Calculated properties

Formula & System & Theory & Remark & Result \\
\hline
non-crystalline Ga2O3 & Ga atom (bonded to 5 O; 3.77 Å from the defect) at interstitial H (charge +1; as a hydroxyl; nearest metals Ga at 2.3 Å, Ga at 2.6 Å, Ga at 2.7 Å, Ga at 2.7 Å and Ga at 2.9 Å) & r2SCAN & such values missed their lab check; a learned potential made the glass & gallium-71 quadrupolar coupling C_Q -16.7 MHz; quadrupolar asymmetry 0.52 \\
amorphous In-Ga oxide (In:Ga = 1:2) & Ga atom (bonded to 5 O; 3.91 Å from the defect) at an O vacancy (charge +2; the missing O was bonded to 3 In and 1 Ga; nearest metals In at 2.3 Å, In at 2.3 Å, Ga at 2.5 Å, In at 2.9 Å and Ga at 3.6 Å) & HSE06 on r2SCAN geometries & such values missed their lab check; a learned potential made the glass; includes a lasting rearrangement of the glass & gallium-71 quadrupolar coupling C_Q -22.2 MHz \\
a-In–Ga–Zn–O with cation ratio In:Ga:Zn = 1:4:1 & Ga atom (bonded to 4 O; 3.60 Å from the defect) at an O vacancy (charge +2; the missing O was bonded to 3 Ga; nearest metals Ga at 1.7 Å, Ga at 2.3 Å, Ga at 2.3 Å, Ga at 3.4 Å and Ga at 3.6 Å) & LAK on r2SCAN geometries & such values missed their lab check; a learned potential made the glass & gallium-71 quadrupolar coupling C_Q 29.7 MHz \\
amorphous gallium zinc oxide with an atomic Ga:Zn ratio of 1:2 & Ga atom (bonded to 4 O at 1.82 to 1.89 Å) (the higher in coupling of 2 such), quenched structure 7, no defects & r2SCAN & such values missed their lab check; a learned potential made the glass & gallium-71 quadrupolar coupling C_Q 19.8 MHz; quadrupolar asymmetry 0.80 \\
a-In–Ga–Zn–O with cation ratio In:Ga:Zn = 2:3:1 & Ga atom (bonded to 5 O at 1.81 to 2.06 Å), quenched structure 6, no defects & HSE06 on r2SCAN geometries & such values missed their lab check; a learned potential made the glass & gallium-71 quadrupolar coupling C_Q -38.1 MHz \\
amorphous indium gallium oxide with an atomic In:Ga ratio of 1:5 & Ga atom (bonded to 5 O; 2.33 Å from the defect) at an O vacancy (charge 0; the missing O was bonded to 4 Ga; nearest metals Ga at 1.5 Å, Ga at 2.0 Å, Ga at 2.3 Å, Ga at 2.4 Å and Ga at 3.3 Å) & HSE06 on r2SCAN geometries & such values missed their lab check; a learned potential made the glass & gallium-71 quadrupolar coupling C_Q -15.0 MHz \\
amorphous In-Ga-Zn oxide (In:Ga:Zn = 3:2:1) & Ga atom (bonded to 5 O; 3.81 Å from the defect) at an O vacancy holding one H (charge -1; as H on metal; the missing O was bonded to 2 In, 1 Ga and 1 Zn; nearest metals Zn at 1.8 Å, Ga at 2.0 Å, In at 2.2 Å, In at 2.6 Å and In at 3.3 Å) & r2SCAN & such values missed their lab check; a learned potential made the glass; it may ionize in a larger cell; metals trap two of the electrons, and in HSE06 such forms are almost never as stable as charge +1; includes a lasting rearrangement of the glass & gallium-71 quadrupolar coupling C_Q -18.0 MHz; quadrupolar asymmetry 0.73 \\
amorphous gallium zinc oxide with an atomic Ga:Zn ratio of 5:1 & Ga atom (bonded to 4 O; 3.12 Å from the defect) at an O vacancy with one H 2.9 Å away (charge -1; as H on metal; the missing O was bonded to 3 Ga; the metals nearest to the vacant site are Ga at 1.5 Å, Ga at 1.6 Å, Ga at 2.1 Å, Ga at 3.1 Å and Ga at 3.5 Å) & LAK on r2SCAN geometries & such values missed their lab check; a learned potential made the glass; metals trap two of the electrons & gallium-71 quadrupolar coupling C_Q -23.8 MHz \\